Computed values

r²SCAN run on Al6PtNi3Ru2 (P4/mmm, No. 123) finished: N(E) within ~0.4 eV of EF = 0.356 states/eV per atom
MS-PBEl run on AlB2-type HfB2 (P6/mmm, No. 191) finished: N(E) within ~0.4 eV of EF = 0.097 states/eV per atom
r²SCAN run on Ca5In (P4/mmm), Ag substituting for In, 1 in 4 finished: N(E) within ~0.4 eV of EF = 0.906 states/eV per atom
optB88-vdW run on Zn3AuIr2 (P4/mmm, No. 123), In_Zn (next to 4 Au, 4 Ir and 6 Zn), 1 out of 12 finished: N(E) within ~0.4 eV of EF = 0.300 states/eV per atom